Calculated properties

single Ni atom on freestanding 1T-ZrS2 monolayer with one S vacancy in the top S layer was studied in rev-vdW-DF2 on r2SCAN+rVV10 geometries (remark: not checked against measurements), where its penetration barrier from above, relative to the landing site equals 1.27 eV and its permeation barrier through the sheet from the lower side, relative to the adsorption site where the atom lands equals 1.92 eV.

Within DFT (r2SCAN), Hf migration by the interstitial mechanism in diamond-cubic Ge [Fd-3m] (path: the lowest for long-range travel, charge +2) (remark: this method missed its lab check) is found to have an energy barrier to migration with the cell volume changed hydrostatically by -1.5% of 1.596 eV, an energy barrier to migration with the cell volume changed hydrostatically by +1.5% of 1.425 eV, a migration energy at -2% biaxial strain in the (001) plane for the most favorable orientation of 1.608 eV, a migration energy at +2% biaxial strain in the (001) plane for the most favorable orientation of 1.347 eV, a migration energy at -1% strain under uniaxial stress along [110], most favorable orientation of 1.547 eV and a migration energy at +1% strain under uniaxial stress along [110], most favorable orientation of 1.480 eV.

gaseous ZnMe(SiCl3)⁺ (doublet, cation of: methyl(trichlorosilyl)zinc) was studied in ωB97X-D3(BJ), where its zinc–carbon distance equals 1.988 Å, its zinc–silicon distance equals 2.538 Å and its angle C-Zn-Si equals 180 degrees.

the aqueous cleavage of the Si-N bond of Si(NH2)2F-NHSiH3 (a cluster model of silicon nitride) by F⁻ (4 further explicit waters, etchant at 1 mol/L, associative path) was studied in r2SCAN-D4/SMD//B3LYP-D4 (remark: this method missed its lab check; in ωB97M-V/SMD it lies below a neighboring minimum, so is no barrier from that side), where its TS4 Gibbs energy ΔG referenced to the separate reactants at 25 °C (transfer of hydrogen) equals 22.7 kJ/mol.

gaseous MoO2Cl(NH2) (name: amidochlorodioxomolybdenum) was studied in ωB97M-V without VV10//ωB97X-D3(BJ) (remark: not checked against measurements), where its mean static electronic polarizability ⟨α⟩ equals 10.1 Å^3.

A substitutional N impurity at the O site in monoclinic IGZO [#10] (cations ordered, energetically most favourable configuration at each charge) was studied in DD-r2SCAN (remark: not checked against measurements), where its min eig(Pij), elastic dipole tensor, q = -1, EF − E_VBM = 0 (positive for expansion) equals -0.5 eV, its elastic dipole tensor, middle principal component, q = -1, EF at VBM, positive if the defect expands the lattice equals 3.0 eV and its P_max(q = -1, EF = E_VBM), largest eigenvalue of the elastic dipole tensor (positive = expansion) equals 3.5 eV.

Within transition-state theory on r2SCAN+rVV10, the reaction SnH3* → SnH* + H2(g) (elimination from an adsorbed fragment; the group's H leaves with one of its own H atoms) at two bonded surface atoms (Si-SnH3 and Si-H) on otherwise H-passivated Si(110) surface (lateral cell area of 1.25 nm²) (remark: not checked against measurements; a higher saddle may lie on the way; the surface rearranged as it relaxed) is found to have a log10 of k in 1/s for the activated step at a temperature of 400 °C of 3.6, a log10 of k in 1/s for the activated step at a temperature of 600 °C of 5.9, a log10 of k in 1/s for the activated step at a temperature of 800 °C of 7.3 and a log10 of k in 1/s for the activated step at a temperature of 1000 °C of 8.3.

Within PW6B95-D3(BJ)//ωB97X-D3(BJ), the post-reaction complex for the gas-phase silyl transfer RhCl(PF3)2 + Si2H6 → Rh(SiH3)(PF3)2 + SiH3Cl (spin singlet) (remark: not checked against measurements) is found to have a H(298 K) − ΣH(free reactants, 298 K) of -137.3 kJ/mol.

the breaking of the silicon-silicon bond in SiH(SiH3)2-SiH3 (a molecular model of silicon) by HF under aqueous conditions (extra explicit waters: 3, etchant: 1 M, mechanism: associative, path: alternative to the lowest found) was studied in PBE0-D3(BJ)/SMD//B3LYP-D4 (remark: this method missed its lab check), where its activation free energy at 25 °C (largest rise from the reactants or any earlier minimum) equals 125.5 kJ/mol.

the TS for inward diffusion of C at Rh(110) (carbon coverage 1.6 nm⁻², connecting the most favorable sites on the surface and at most 2.15 Å beneath it) was studied in rev-vdW-DF2, where its lower of the two C vibrational frequencies perpendicular to the path (host atoms fixed) equals 474 cm^-1 and its higher of the two C vibrational frequencies perpendicular to the path (host atoms fixed) equals 636 cm^-1.

The reaction MoCl5 → MoCl4* + Cl* at a full inhibitor layer of acetic acid (bound by AcOH + OH* → C2H3O2* + H2O; 4.1 per nm²) on non-crystalline TiO2 with 4.1 surface OH groups per square nanometer (slab cell with a surface area of 1.46 nm²) was studied in rev-vdW-DF2//r2SCAN+rVV10 (remark: not checked against measurements; one patch of a glass that a learned potential made), where its saddle-point energy relative to the isolated reactants equals -0.31 eV, its barrier height measured from the adsorbed state equals 0.62 eV, its ETS(inhibited) − ETS(uninhibited), each at its best site equals 0.80 eV and its reaction energy with the products still adsorbed, referenced to the separated reactants equals -0.51 eV.

hexagonal Laves phase Ir2Mg (r2SCAN lattice parameters and atomic positions) was studied in PBEsol + Boltzmann transport with a constant mean free path (remark: not checked against measurements), where its three-axis-averaged transverse orbital Δρ/ρ(0) at Bℓ = 100 T nm (ℓ the mean free path) equals 2.6 %, its three-axis-averaged transverse orbital Δρ/ρ(0) at Bℓ = 1000 T nm (ℓ the mean free path) equals 44 %, its longitudinal orbital MR (three-axis average, field × mean free path = 100 T nm) equals 1.1 % and its longitudinal orbital MR (three-axis average, field × mean free path = 1000 T nm) equals 15 %.

gaseous SO(OH)2 (name: sulfurous acid) was studied in ωB97X-D3(BJ), where its q_Hirshfeld per OH group equals -0.04 e, its stockholder (Hirshfeld) charge on S equals 0.44 e and its Hirshfeld charge on the O atom not bonded to H equals -0.35 e.

Within rev-vdW-DF2, an adlayer of atomic Nb on Si-terminated NbSi2(10-12) (1.53 nm² cell) (remark: not checked against measurements; the surface itself rearranges; lies above a mixture of thinner and denser layers in rev-vdW-DF2) is found to have a ΔEf per adsorbate at 2.6 nm^-2 vs. Nb(s), mean of 0.26 eV.

HCl on the fluorinated (001) surface of monoclinic ZrO2 carrying 7.5 bridging F atoms per nm² (coverage 0.93 per nm², reacted: split into Cl (on Zr) and H (on O), 1 Cl-H bond opened) was studied in r2SCAN+rVV10 (remark: not checked against measurements), where its ΔE_ads, reactive, from the gas phase (exothermic < 0) equals -1.31 eV.

the reaction Al(acac)(CH3)2* → Al(CH3)2* + acac* on Ru(10-15) (acac: acetylacetonate) was studied in optB88-vdW//rev-vdW-DF2 (remark: the same calculation in rev-vdW-DF2 missed its lab check; only an estimate, as no saddle converged; further bonds break past the saddle), where its ETS − EIS, with the adsorbed reactant as initial state equals 0.15 eV and its transition-state energy relative to the gas-phase reactant equals -2.55 eV.

An O atom (bonded to 1 In and 2 Ga at 1.81 to 2.21 Å) in amorphous In-Ga-O with In:Ga = 1:2 (quenched sample no. 2, free of defects) was studied in r2SCAN with semicore states (remark: such values missed their lab check; a learned potential made the glass; the sign means little, as η is near 1), where its ¹⁷O quadrupolar coupling constant C_Q equals -4.65 MHz.

GaCl3 on unpassivated C54-TiSi2(001) (molecular adsorption, coverage 0.64 nm⁻²) was studied in r2SCAN+rVV10 (remark: not checked against measurements; the thin slab distorts; counts from the monomer, though the vapour can be largely dimers; the surface is metastable, as it has a lower form; at best metastable, as a reacted form is lower in r2SCAN+rVV10), where its energy of adsorption, negative when adsorption is favorable equals -3.31 eV.

Within HISS, a Si dangling orbital (•Si≡Ge2Si) in the near-interface region of HfO2/SiO2 on (001)-oriented Si0.75Ge0.25 strained to the Si lattice (0.6 Å into the Si0.75Ge0.25 from interface 4, the lower (001) face of Si0.75Ge0.25 against SiO2, total charge 0, reaction: Si• + H2 → Si-H + H) (remark: one path at one site in one model; the released atom ends up bonded, not free; an end point may not be fully relaxed; the path dips below its end; the same calculation in HSE06 missed its lab check) is found to have a ΔEFS vs. DB⁰ + H2(g) of 0.96 eV.

AuAl2 [Fm-3m] (fluorite-type structure, in shear on (001) along [100], other stresses relaxed) was studied in DFT (r2SCAN) (remark: the structure may change to another form before the highest stress), where its strain normal to the shear plane at 26.2% shear strain equals -6.7 % and its strain normal to the shear plane at 28% shear strain equals -7.0 %.

CO2(ads) on W(110) was studied in r2SCAN+rVV10//rev-vdW-DF2 (remark: the same calculation in rev-vdW-DF2 missed its lab check on binding energies), where its adsorption free energy in the harmonic approximation at 200 °C and 10 Pa equals -0.71 eV, its adsorption free energy in the harmonic approximation at 300 °C and 10 Pa equals -0.46 eV and its adsorption free energy in the harmonic approximation at 400 °C and 10 Pa equals -0.21 eV.

hexagonal RuTiP [#189] (r2SCAN lattice parameters and atomic positions) was studied in LAK + Boltzmann transport with a constant mean free path (remark: the same calculation in r2SCAN missed its lab check; a component's sign depends on the scattering that is assumed; so anisotropic that a polycrystal's value can lie far from the mean), where its low-field Hall coefficient R0 for H ∥ a at T = 295 K equals 0.415 ×10⁻¹⁰ m³/C, its ordinary Hall coefficient R0 in the low-field limit (T = 295 K, H ∥ c, negative for electrons) equals 10.7 ×10⁻¹⁰ m³/C and its 295 K ordinary Hall coeff. (low field, avg. over directions, − for electrons, + for holes) equals 3.83 ×10⁻¹⁰ m³/C.

Within harmonic transition-state theory on RPBE//rev-vdW-DF2, the dissociation step *CH3C(CH3)(O)NC(CH3)N → *CH3C(CH3)O + *CH3C(N)N on the (111) facet of Cu is found to have a decadic logarithm of the forward rate coefficient in s⁻¹ at 200 °C of 4.0, a decadic logarithm of the forward rate coefficient in s⁻¹ at 300 °C of 5.7, a decadic logarithm of the forward rate coefficient in s⁻¹ at 400 °C of 6.9 and a lg(k_rev/s⁻¹) at 300 °C, site-normalised, unit coverages of 7.5.

an extra Zn atom in amorphous ZrO2 (charge +2, mean over cells' lowest sites) was studied in DFT (r2SCAN) (remark: a learned potential made the glass), where its net atomic charge of Zn from Bader analysis equals 1.33 e and its total spin moment M_tot equals 0 Bohr magnetons.

gaseous FeOCl⁺ (quintet, cation of: chlorooxoiron) was studied in PBE0-D3(BJ)//ωB97X-D3(BJ), where its septet electronic energy relative to the quintet equals 0.41 eV.

Within rev-vdW-DF2, the CH3N(CH2)CH2 adsorbate on the Al/Rh-terminated RhAl(110) facet (remark: this method missed its lab check) is found to have a ΔEf (vs. CH4(g), NH3(g), H2(g)) of 2.52 eV.

A C atom (in C3H9Si; bonded to 3 H and Si) of the adsorbed product of the step SiHMe3 → SiMe3* + H* on adsorbate-free Mo (110) facet (θ = 0.89 nm⁻²) was studied in r2SCAN ΔSCF on r2SCAN+rVV10 geometries (remark: not checked against measurements; the product may have lower forms), where its core-level C 1s binding-energy shift (relative to C bonded to 3 H and Si in gaseous SiHMe3, after adding the adsorbate-free surface's work function) equals -1.47 eV, its initial-state part of the C 1s shift (relative to C bonded to 3 H and Si in gaseous SiHMe3, after adding the adsorbate-free surface's work function) equals 0.85 eV and its final-state (screening) part of the C 1s shift (relative to C bonded to 3 H and Si in gaseous SiHMe3, after adding the adsorbate-free surface's work function) equals -2.32 eV.

A substitutional Pd impurity at the Si site in beta-silicon nitride (overall spin moment 2 μB when the defect charge is 0, 3 μB when it is -1) was studied in HISS (remark: the spin is unsure; such values missed their lab check), where its E(q = 0, Req of q = -1) − E(q = 0, Req of q = 0) equals 0.67 eV, its Huang–Rhys factor on the q = 0 potential energy surface, starting from the q = -1 structure equals 14, its effective mode energy in charge state 0, one-dimensional 0/-1 configuration coordinate equals 37 meV, its E(q = -1, Req of q = 0) − E(q = -1, Req of q = -1) equals 0.83 eV, its Huang–Rhys factor on the q = -1 potential energy surface, starting from the q = 0 structure equals 17 and its effective mode energy in charge state -1, one-dimensional 0/-1 configuration coordinate equals 40 meV.

An O atom (of a hydroxyl; neighbours In at 2.07 Å (which has 6 O), In at 2.21 Å (4 O), In at 2.54 Å (7 O); H at 0.973 Å; 0.97 Å from the defect) at interstitial H (charge -1; as a hydroxyl; nearest metals In at 2.4 Å, In at 2.5 Å, In at 2.8 Å, In at 2.9 Å and In at 2.9 Å) in amorphous In-Ga-Zn oxide (In:Ga:Zn = 4:1:1) was studied in HSE06 ΔSCF on r2SCAN geometries (remark: a learned potential made the glass; it may ionize in a larger cell; metals trap two of the electrons, and in HSE06 such forms are almost never as stable as charge +1; includes a lasting rearrangement of the glass; without the cell's charged background, about 0.2 eV higher per unit of positive charge), where its core-electron binding energy shift ΔCEBE of O 1s from the O mean in the defect-free film equals 1.59 eV.

Within transition-state theory on r2SCAN+rVV10, the reaction [C4H9S]* + RuCp2 → C5H5* + [C4H9S]Ru(C5H5) (RuCp2 = bis(cyclopentadienyl)ruthenium) at a full inhibitor layer of butanethiol (bound by BuSH → C4H9S* + ½ H2; 5.6 per nm²) on bare TiN(100) (1.78 nm² cell, gas at 10 Pa) (remark: not checked against measurements; from a constrained structure, not a true saddle; the final products' energy is unknown; the reference layer relaxed to a lower form; with estimated vibrations) is found to have a lg(r_net / s⁻¹) per site, competing pathways excluded, T = 150 °C of -78.3, a lg(r_net / s⁻¹) per site, competing pathways excluded, T = 250 °C of -63.3 and a lg(r_net / s⁻¹) per site, competing pathways excluded, T = 350 °C of -53.1.

Within r2SCAN+rVV10, one Xe atom in a-SiC:H (42 at.% H, Si40C44H60) (deepest energy well in a single cell, centered 2.51 Å from the closest atom of the undisturbed matrix, with a closest contact of 2.63 Å between Xe and H) (remark: not checked against measurements; the glass is a bond-switching model) is found to have a gas insertion energy E_ins (w.r.t. the free gas, negative for binding) of 0.10 eV and a ZPE correction to E_sol of 0.01 eV.

Within HISS, N on O's site in amorphous In-Ga-Zn oxide (In:Ga:Zn = 1:4:1) (at an O site originally bonded to Ga at 1.85 Å, Ga at 1.91 Å, Ga at 2.01 Å, Fermi level at the conduction band minimum, against ½N2 and ½O2) (remark: a learned potential made the glass; not checked against measurements, and a related check on crystals missed; one site in one model) is found to have a formation energy in charge state +1 of 5.14 eV and a formation energy in charge state -1 of 3.24 eV.